DFT results

formula & symmetry & method & calculated E$_{gap}$ [eV] \\
\hline
CeSnO4 & P4/mmm & HSE06 & 2.07 \\